## K3Ta3O6(BO3)2 (P-62m)
DFT-r2SCAN results
shear modulus μ: 64.9 GPa
modulus of elasticity in tension: 172 GPa

## F6KNaTh (P-3)
r²SCAN+rVV10 results
shear modulus μ: 22 GPa
modulus of elasticity in tension: 56 GPa

## CsHg4Ti4 (Cmmm)
DFT-r2SCAN results
shear modulus μ: 10 GPa
modulus of elasticity in tension: 27 GPa

## AlLuSi (Cmcm)
DFT-r2SCAN results
shear modulus μ: 72.8 GPa
modulus of elasticity in tension: 175 GPa

## FeTe2 (Pa-3)
DFT-r2SCAN results
shear modulus μ: 37 GPa
modulus of elasticity in tension: 82 GPa

## ordered Cd0.75Zn0.25Se (I-42m)
r²SCAN+rVV10 results
shear modulus μ: 17 GPa
modulus of elasticity in tension: 47 GPa

## Co2Na2Ni5O14 (P-3)
r²SCAN+rVV10 results
shear modulus μ: 36 GPa
modulus of elasticity in tension: 96 GPa

## Bi4PdRh (I422)
DFT-r2SCAN results
shear modulus μ: 15 GPa
modulus of elasticity in tension: 44 GPa